Task: estimate the r2SCAN+rVV10 result for KAgTe [P63/mmc].
Answer: K 3p orbital occupancy per atom 6.0, mean energy of the filled potassium 3p states measured from the valence band edge -14.28 eV, Ag 4d orbital occupancy per atom 9.9, mean energy of the filled silver 4d states measured from the valence band edge -4.32 eV, Te 5s orbital occupancy per atom 1.8 and mean energy of the filled tellurium 5s states measured from the valence band edge -10.98 eV

Q: What does r2SCAN+rVV10 give for Y6RuBi2 [P-62m]?
A: The Bi 6p orbital occupancy per atom is 3.8 and the DOS-weighted average of E − EF over occupied Bi 6p states is -2.98 eV.

Task: estimate the r2SCAN+rVV10 result for C₁₁H₁₁N₃S₂ [P-1].
Answer: S 3p orbital occupancy per atom 4.0 and mean energy of the filled sulfur 3p states measured from the valence band edge -2.57 eV

Q: What does r2SCAN give for Ni₃Ga₂S₂ (nickel gallium sulfide) [R-3m]?
A: The Ni 3d orbital occupancy per atom is 8.8, the DOS-weighted average of E − EF over occupied Ni 3d states is -2.38 eV, the Ga 4s orbital occupancy per atom is 1.4, the DOS-weighted average of E − EF over occupied Ga 4s states is -6.31 eV, the Ga 4p orbital occupancy per atom is 2.0 and the S 3p orbital occupancy per atom is 4.4.

Task: estimate the r2SCAN result for Hf₂SnP (hafnium tin phosphide) [P6₃/mmc].
Answer: P 3p orbital occupancy per atom 3.7 and DOS-weighted average of E − EF over occupied P 3p states -4.63 eV

Q: What does r2SCAN+U give for barium ferrate [Pnma]?
A: The Ba 5p orbital occupancy per atom is 5.9, the mean energy of the filled barium 5p states measured from the valence band edge is -10.36 eV, the Fe 3d orbital occupancy per atom is 5.7, the mean energy of the filled iron 3d states measured from the valence band edge is -4.93 eV, the O 2p orbital occupancy per atom is 4.8 and the mean energy of the filled oxygen 2p states measured from the valence band edge is -2.42 eV.

Task: estimate the r2SCAN result for intermetallic CaLa₂Al₉ [R-3m].
Answer: La 5d orbital occupancy per atom 2.5, DOS-weighted average of E − EF over occupied La 5d states -2.22 eV, La 4f orbital occupancy per atom 0.2, DOS-weighted average of E − EF over occupied La 4f states -1.40 eV, Al 3p orbital occupancy per atom 2.2 and DOS-weighted average of E − EF over occupied Al 3p states -3.46 eV

Task: estimate the r2SCAN result for Y₆In₂O (yttrium indium oxide) [Fm-3m].
Answer: Y 4d orbital occupancy per atom 2.0, DOS-weighted average of E − EF over occupied Y 4d states -1.57 eV, In 5s orbital occupancy per atom 1.1, DOS-weighted average of E − EF over occupied In 5s states -5.81 eV, In 5p orbital occupancy per atom 2.6 and DOS-weighted average of E − EF over occupied In 5p states -1.82 eV

Task: estimate the r2SCAN+rVV10 result for C₁₄H₁₆FeN₂O₆ [P2₁/c].
Answer: C 2p orbital occupancy per atom 2.4, mean energy of the filled carbon 2p states measured from the valence band edge -6.81 eV, O 2p orbital occupancy per atom 4.8 and mean energy of the filled oxygen 2p states measured from the valence band edge -6.04 eV

Task: estimate the r2SCAN result for Sc12Cu6In [Im-3].
Answer: In 5p orbital occupancy per atom 3.2 and DOS-weighted average of E − EF over occupied In 5p states -2.05 eV

Task: estimate the r2SCAN+rVV10 result for C₇H₁₆ClN₃SSn [P-1].
Answer: N 2p orbital occupancy per atom 3.4, mean energy of the filled nitrogen 2p states measured from the valence band edge -4.60 eV, H 1s orbital occupancy per atom 0.6, mean energy of the filled hydrogen 1s states measured from the valence band edge -5.09 eV, Sn 5s orbital occupancy per atom 1.1 and mean energy of the filled tin 5s states measured from the valence band edge -7.41 eV

Q: What does r2SCAN give for intermetallic Sr₂NiPdIn₄ [Amm2]?
A: The In 5p orbital occupancy per atom is 2.4 and the DOS-weighted average of E − EF over occupied In 5p states is -2.49 eV.